PBE0-D3(BJ) on r2SCAN+rVV10 geometries run on ordinary-density a-SiO₂ constructed with a bond-switching algorithm, one NH3 molecule, at one cell's bottleneck, in a ring of 8 Si and 8 O atoms, centred 1.9 Å from the nearest atom of the undisturbed glass, closest contact N to Si 2.04 Å (remark: not checked against measurements; the glass is a bond-switching model) finished: gas permeation barrier, taken as the maximum insertion energy along the easiest path through the glass with respect to the free gas = 0.48 eV, bottleneck energy of the easiest diffusion path through the glass, relative to the most stable site = 1.45 eV
HSE06 on r2SCAN geometries run on reduced-density amorphous InGaZnO₄ (ρ = 5.24 g cm⁻³), Ga atom (bonded to 4 O at 1.83 to 1.92 Å), defect-free, quenched sample 7 (remark: such values missed their lab check; a learned potential made the glass) finished: ⁷¹Ga quadrupole coupling C_Q (eQV_zz/h) = 20.9 MHz